Calculated properties

Q: What does DFT (r2SCAN) give for hexagonal Ti5Ga3O (space group #193)?
A: The enthalpy of formation is -1.07 eV atom⁻¹.